{"formula": "alpha-GaN", "case": "As(N)–Fe(Ga) pair, charge -1, spin 2, about C1 symmetry, nucleus: Ga with 4 N at 1.90 to 1.96 Å, 3.27 Å from the atom with the most spin", "xc": "r²SCAN on HSE06 geometries", "⁶⁹Ga quadrupole coupling constant [MHz]": -16.1, "Voronoi spin population of the atom [electrons]": 0.006}